We ran TASK on an O vacancy near the interface of amorphous Al2O3 on the (001) surface of bixbyite In2O3 (0.0 Å from interface 1, on the bixbyite In2O3 side) (remark: one site in one model; a metastable level in HSE06; the same calculation in HSE06 missed its lab check) and found that its (+2/+1) charge-transition level measured from the valence-band top of bixbyite In2O3 is 2.03 eV and its (+1/0) charge-transition level measured from the valence-band top of bixbyite In2O3 is 1.30 eV.